- gallium(III) nitride (GaN), nearest-neighbor In_Ga–Va_Ga pair, charge -2, spin 1/2, about Cs symmetry, nucleus: Ga with 4 N at 1.94 to 1.95 Å, 4.4 Å from the atom with the most spin, mean of 2 alike: HSE06 (remark: rough, as it's sensitive to the k-mesh; the isotropic part lacks core polarization) principal ⁶⁹Ga hyperfine value (smallest in size) -3.83 MHz, principal ⁶⁹Ga hyperfine value (middle in size) -6.22 MHz, principal ⁶⁹Ga hyperfine value (largest in size) -6.54 MHz